First-principles data

Task: estimate the r2SCAN ΔSCF result for a Re substitutional on Al (Re_Al) in AlN (charge 0, atom: N with 4 Al at 1.91 to 1.95 Å and 1 Re at 2.58 Å, 2.6 Å from the defect) (remark: such values missed their lab check).
Answer: core-level N 1s binding-energy shift (relative to the perfect crystal) 0.40 eV, initial-state part of the N 1s shift (relative to the perfect crystal) 0.67 eV and final-state (screening) part of the N 1s shift (relative to the perfect crystal) -0.27 eV

Task: estimate the r2SCAN ΔSCF on HSE06 geometries result for an N atom (bonded to 1 Al at 1.91 Å and 3 Ga at 1.95 to 2.11 Å; 3.1 Å from the defect's centre; 6.2 Å into the Al0.25Ga0.75N from the interface at the N face (000-1) of Al0.25Ga0.75N) at an N vacancy (charge -1; 6.1 Å into the Al0.25Ga0.75N from the interface at the N face (000-1) of Al0.25Ga0.75N) in a stack of Al2O3-on-Al0.25Ga0.75N heterostructure with (0001) substrate orientation (remark: atoms' shifts narrowly missed their lab check; one small model of the interface; the glass has partly ordered).
Answer: core-level N 1s binding-energy shift (relative to the same atom without the defect) -0.46 eV

Q: What does r2SCAN ΔSCF on r2SCAN+rVV10 geometries give for an N atom (in C6H18N3Sn; bonded to 2 C and Sn, and to Ru of the surface) of reacted Sn(NMe2)4 (split into C6H18N3Sn (on Ru) and C2H6N (on Ru)) on Ru(0001), with a quarter layer of O in hcp hollows (2×2) (coverage 0.99 per nm²) (remark: not checked against measurements; other products may be lower)?
A: The core-level N 1s binding-energy shift (relative to N bonded to 2 C and Sn in gaseous Sn(NMe2)4, after adding the adsorbate-free surface's work function) is -0.16 eV, the initial-state part of the N 1s shift (relative to N bonded to 2 C and Sn in gaseous Sn(NMe2)4, after adding the adsorbate-free surface's work function) is 2.30 eV and the final-state (screening) part of the N 1s shift (relative to N bonded to 2 C and Sn in gaseous Sn(NMe2)4, after adding the adsorbate-free surface's work function) is -2.46 eV.

Task: estimate the r2SCAN ΔSCF on r2SCAN+rVV10 geometries result for an N atom (in C4H12N2Si; bonded to 2 C and Si; accepting an H bond from O) of the adsorbed product of the step O-SiH(NMe2)2* + H → O-Si(NMe2)2* + H2 (earlier: SiH(NMe2)3 binds at O-H and loses NMe2 as HNMe2) on (101)-oriented α-cristobalite SiO2 with a single-silanol surface concentration of 4.9 × 10¹⁴ cm⁻² (adsorption density 0.61 nm⁻²) (remark: not checked against measurements; the product may have lower forms).
Answer: core-level N 1s binding-energy shift (relative to N bonded to 2 C and Si in gaseous SiH(NMe2)3) 0.66 eV, initial-state part of the N 1s shift (relative to N bonded to 2 C and Si in gaseous SiH(NMe2)3) 1.52 eV and final-state (screening) part of the N 1s shift (relative to N bonded to 2 C and Si in gaseous SiH(NMe2)3) -0.86 eV

Q: What does HSE06 ΔSCF on r2SCAN+rVV10 geometries give for an N atom (bonded to 2 C and Ti; accepting an H bond from O; one of 3 alike) of intact adsorbed Ti(NMe2)4 on amorphous InGaZnO4 surface with OH at an areal density of 6.9 nm⁻² (adsorption density 0.86 nm⁻²) (remark: not checked against measurements; one small patch, and a learned potential made the glass; the surface is metastable, as it has a lower form)?
A: The core-level N 1s binding-energy shift (relative to N bonded to 2 C and Ti in gaseous Ti(NMe2)4) is -0.36 eV.

Task: estimate the HSE06 ΔSCF on r2SCAN+rVV10 geometries result for an N atom (bonded to 2 H and N, and to Si of the surface) of intact adsorbed N2H4 on (2×1)-reconstructed Si(100) surface with each dimer atom capped by one F (adsorption density 0.85 nm⁻²) (remark: not checked against measurements).
Answer: core-level N 1s binding-energy shift (relative to N bonded to 2 H and N in gaseous N2H4) 1.31 eV

Q: What does PBEsol ΔSCF on r2SCAN geometries give for a complex of a C substitutional on Si and a C substitutional on Si (C_Si–C_Si) in beta-Si3N4 (charge -2, atom: N with 2 Si at 1.62 Å, 2.7 Å from the defect) (remark: such values missed their lab check)?
A: The core-level N 1s binding-energy shift (relative to the same site in the perfect crystal) is -3.25 eV and the core-level N 1s binding-energy shift (relative to the mean over N's sites in the perfect crystal) is -3.15 eV.

Q: What does PBEsol ΔSCF on r2SCAN+rVV10 geometries give for an N atom (bonded to 2 H, and to Si and Ti of the surface) of intact adsorbed NH2 on clean C54-TiSi2(001) (adsorption density 0.64 nm⁻²) (remark: not checked against measurements; the thin slab distorts; the surface is metastable, as it has a lower form)?
A: The core-level N 1s binding-energy shift (relative to N bonded to 3 H in gaseous NH3, after adding the adsorbate-free surface's work function) is -2.77 eV.

Task: estimate the RPBE ΔSCF on r2SCAN+rVV10 geometries result for an N atom (in C4H12N2Sn; bonded to 2 C and Sn, and to Mo of the surface) of reacted Sn(NMe2)4 (split into C4H12N2Sn (on Mo) and 2 × C2H6N (on Mo)) on bare Mo(110) slab (adsorption density 0.89 nm⁻²) (remark: not checked against measurements; other products may be lower).
Answer: core-level N 1s binding-energy shift (relative to N bonded to 2 C and Sn in gaseous Sn(NMe2)4, after adding the adsorbate-free surface's work function) -0.42 eV

Q: What does r2SCAN ΔSCF on r2SCAN+rVV10 geometries give for an N atom (bonded to 2 C and Hf, and to Hf of the surface; N-C 1.46 to 1.48 Å, N-Hf 2.34 Å, N-surface Hf 2.38 Å) of intact adsorbed HfCp(NMe2)3 on pristine (-111) facet of m-HfO2 (adsorption density 0.76 nm⁻²) (remark: not checked against measurements)?
A: The core-level N 1s binding-energy shift (relative to N bonded to 2 C and Hf in gaseous HfCp(NMe2)3) is 0.56 eV, the initial-state part of the N 1s shift (relative to N bonded to 2 C and Hf in gaseous HfCp(NMe2)3) is 1.64 eV and the final-state (screening) part of the N 1s shift (relative to N bonded to 2 C and Hf in gaseous HfCp(NMe2)3) is -1.08 eV.

Q: What does r2SCAN ΔSCF on r2SCAN+rVV10 geometries give for an N atom (bonded to 2 C and Si, and to Al of the surface; one of 2 alike) of intact adsorbed SiH(NMe2)3 on clean NiAl(110) slab (adsorption density 1.08 nm⁻²) (remark: not checked against measurements; at best metastable, as a reacted form is lower; the hole is probably overscreened in this small cell)?
A: The core-level N 1s binding-energy shift (relative to N bonded to 2 C and Si in gaseous SiH(NMe2)3, after adding the adsorbate-free surface's work function) is 0.97 eV and the final-state (screening) part of the N 1s shift (relative to N bonded to 2 C and Si in gaseous SiH(NMe2)3, after adding the adsorbate-free surface's work function) is -2.19 eV.

Task: estimate the r2SCAN ΔSCF on r2SCAN+rVV10 geometries result for an N atom (in C9H17N2Zr; bonded to 2 C and Zr, and to Ir of the surface; one of 2 alike) of reacted ZrCp(NMe2)3 (split into C9H17N2Zr (on Ir) and C2H6N (on Ir)) on bare Ir(111) slab (adsorption density 0.98 nm⁻²) (remark: not checked against measurements; other products may be lower).
Answer: core-level N 1s binding-energy shift (relative to N bonded to 2 C and Zr in gaseous ZrCp(NMe2)3, after adding the adsorbate-free surface's work function) 1.27 eV, initial-state part of the N 1s shift (relative to N bonded to 2 C and Zr in gaseous ZrCp(NMe2)3, after adding the adsorbate-free surface's work function) 3.58 eV and final-state (screening) part of the N 1s shift (relative to N bonded to 2 C and Zr in gaseous ZrCp(NMe2)3, after adding the adsorbate-free surface's work function) -2.31 eV

Q: What does PBEsol ΔSCF on r2SCAN+rVV10 geometries give for an N atom (bonded to 2 C and Hf, and to Al of the surface; one of 3 alike) of intact adsorbed Hf(NEtMe)4 on bare α-Al2O3 (0001) substrate (adsorption density 0.73 nm⁻²) (remark: not checked against measurements)?
A: The core-level N 1s binding-energy shift (relative to N bonded to 2 C and Hf in gaseous Hf(NEtMe)4) is 0.68 eV.

Task: estimate the HSE06 ΔSCF result for an N atom (bonded to 3 Si at 1.75 to 1.79 Å; 1.8 Å from the defect's centre; 1.3 Å into the amorphous Si3N4 from the interface) at a Si dangling bond (backed by three N) (charge 0; spin moment 1 μB; 2.4 Å into the amorphous Si3N4 from the interface) in a stack of SiO2/Si3N4 (model 2) (remark: atoms' shifts narrowly missed their lab check; one small model of the interface; the mean of any spin-split line).
Answer: core-level N 1s binding-energy shift (relative to the mean line inside the amorphous Si3N4 without the defect) 0.32 eV

Q: What does r2SCAN ΔSCF give for a Si substitutional on N (Si_N) in GaN (charge -1, atom: N with 4 Ga at 1.91 to 1.97 Å, 3.3 Å from the defect) (remark: such values missed their lab check)?
A: The core-level N 1s binding-energy shift (relative to the perfect crystal) is -0.58 eV, the initial-state part of the N 1s shift (relative to the perfect crystal) is -0.53 eV and the final-state (screening) part of the N 1s shift (relative to the perfect crystal) is -0.05 eV.

Task: estimate the HSE06 ΔSCF result for an N atom (bonded to 3 Si at 1.73 to 1.86 Å; 3.0 Å from the defect's centre; 3.9 Å into the amorphous Si3N4 from the interface at the N face (000-1) of Al0.25Ga0.75N) at an N vacancy (charge +3; 1.8 Å into the amorphous Si3N4 from the interface at the N face (000-1) of Al0.25Ga0.75N) in a stack of Si3N4 on polar Al0.25Ga0.75N surfaces (remark: atoms' shifts narrowly missed their lab check; one small model of the interface).
Answer: core-level N 1s binding-energy shift (relative to the same atom without the defect) 1.40 eV

Task: estimate the RPBE ΔSCF on r2SCAN+rVV10 geometries result for an N atom (in C6H18N3Si; bonded to 2 C and Si, and to Co of the surface; one of 2 alike) of reacted SiH(NMe2)3 (split into C6H18N3Si (on Co) and H (on Co)) on bare Co(0001) slab (adsorption density 1.19 nm⁻²) (remark: not checked against measurements; other products may be lower).
Answer: core-level N 1s binding-energy shift (relative to N bonded to 2 C and Si in gaseous SiH(NMe2)3, after adding the adsorbate-free surface's work function) -0.15 eV

Task: estimate the PBEsol ΔSCF on r2SCAN geometries result for an N atom (bonded to 1 C at 1.32 Å, 2 Ti at 2.05 to 2.10 Å and 1 Hf at 2.28 Å; bonded to the added C; 1.2 Å outside the electrode's outer plane) at interstitial C (in the electrode's outer plane) in a stack of a-HfO2 between two TiN(001) contacts (5.2 extra O/nm²) (remark: atoms' shifts narrowly missed their lab check; one small model of the interface; the stack has a lower, rebuilt form; includes a wider rearrangement of the stack; atoms move off their sites).
Answer: core-level N 1s binding-energy shift (relative to the same atom without the defect) 0.48 eV, initial-state part of the N 1s shift (relative to the same atom without the defect) 0.20 eV and final-state (screening) part of the N 1s shift (relative to the same atom without the defect) 0.28 eV

Q: What does r2SCAN ΔSCF give for a complex of an As substitutional on Si and a N interstitial (As_Si–N_i) in 4H-SiC (No. 186) (4H polytype, charge 0, on the Si site with 4 C at 1.89 to 1.90 Å, atom: N with 1 C at 1.42 Å and 3 Si at 1.65 to 2.02 Å, part of the defect) (remark: such values missed their lab check)?
A: The core-level N 1s binding-energy shift (relative to N on C's site at charge +1) is -2.53 eV, the initial-state part of the N 1s shift (relative to N on C's site at charge +1) is -2.73 eV and the final-state (screening) part of the N 1s shift (relative to N on C's site at charge +1) is 0.20 eV.

Q: What does PBEsol ΔSCF on r2SCAN geometries give for a complex of a Ge substitutional on Zr and a N substitutional on O (Ge_Zr–N_O) in monoclinic ZrO2 (No. 14) (charge -1, on the O site with 4 Zr at 2.15 to 2.27 Å, atom: N with 1 Ge at 1.87 Å and 3 Zr at 2.23 to 2.42 Å, part of the defect) (remark: such values missed their lab check)?
A: The core-level N 1s binding-energy shift (relative to N on O's site at charge -1) is 0.68 eV.

Q: What does r2SCAN ΔSCF give for a complex of a N substitutional on Se and a vacancy on the Se sublattice (N_Se–V_Se) in 2H-WSe2 (2H polytype, at the measured lattice, charge -1, atom: N with 3 W at 1.99 to 2.05 Å, part of the defect) (remark: such values missed their lab check; the ground state's spin is unsure)?
A: The core-level N 1s binding-energy shift (relative to N on Se's site at charge -1) is 0.12 eV, the initial-state part of the N 1s shift (relative to N on Se's site at charge -1) is 0.15 eV and the final-state (screening) part of the N 1s shift (relative to N on Se's site at charge -1) is -0.03 eV.

Task: estimate the RPBE ΔSCF on r2SCAN+rVV10 geometries result for an N atom (bonded to 3 H, and to Si of the surface) of intact adsorbed NH3 on bare CoSi2(111), ending in a Si-Co-Si trilayer (coverage 0.91 per nm²) (remark: not checked against measurements).
Answer: core-level N 1s binding-energy shift (relative to N bonded to 3 H in gaseous NH3, after adding the adsorbate-free surface's work function) 0.75 eV